Simulation summary

Within r²SCAN+rVV10, Sb₂₇S₇₃ glass (at.%) is found to have an average coordination number Z of 2.305 and a formation energy per atom (E_form) of -0.103 eV atom⁻¹.

Si₉Sb₁₂Se₇₉ glass (at.%) was studied in a learned potential (remark: the network and its density may be an artifact of the potential), where its MCN equals 2.313.

Within a learned potential, Ge₁₂Sb₁₁Se₅₁.₆S₂₅.₄ glass (at.%) is found to have a MCN of 2.361.

Ge₅Sb₂₀Se₅₈S₁₇ glass (at.%) was studied in r²SCAN+rVV10, where its average coordination number Z equals 2.330.

Ga₂₄Sb₉Se₆₇ glass (at.%) was studied in r²SCAN+rVV10, where its average coordination number Z equals 2.835.